Calculated properties

Compound; Space group; Case; Functional; Result
Cs₃AgAl₄O₈; Cmcm, orthorhombic; -; r2SCAN; "density 4.75 g/cm³; energy above competing phases 13 meV/atom; cohesive energy 5.24 eV/atom"
Mo₂SiSe₂S₄; P3m1, trigonal; -; optB86b-vdW; "density 4.96 g/cm³; energy above competing phases 28 meV/atom"
MnTiO₄; Pmc2₁, orthorhombic; -; r²SCAN+U; density 4.29 g/cm³
Sc₄Co₂Cd₂In₃; P2/m, monoclinic; -; r2SCAN; "density 6.44 g/cm³; energy above competing phases 35 meV/atom; cohesive energy 3.54 eV/atom; states at Fermi level 0.57 per eV per atom"
Y₂Bi₁₂O₁₄(TeO₃)₄TeSe₂; Fmm2, orthorhombic; -; r²SCAN+rVV10; "density 8.12 g/cm³; energy above competing phases 12 meV/atom; cohesive energy 4.31 eV/atom"
HgMoAsPSe₂; P3m1, trigonal; spin-restricted; r²SCAN+rVV10; density 6.88 g/cm³
Ag₂InAlO₄; P3̄m1, trigonal; -; r2SCAN; "density 6.82 g/cm³; energy above competing phases 96 meV/atom; cohesive energy 4.50 eV/atom"
Ti₂NbC₃; P6₃/mmc, hexagonal; -; r2SCAN; "density 5.92 g/cm³; cohesive energy 7.29 eV/atom; states at Fermi level 0.388 per eV per atom"